Crystal & Space group & Method & Bulk elastic modulus [GPa] \\
\hline
CaMgGe & P63/mmc & HSE06 hybrid DFT & 43 \\
In5GaAs2Sb4 & Cm & PET-MAD-S 1.6 (machine-learned potential) & 47 \\
InAg2Ca & P4/mmm & GGA-PBEsol & 60 \\
InCd2PN4 & Pmn21 & PET-OMat-S (machine-learned potential) & 131 \\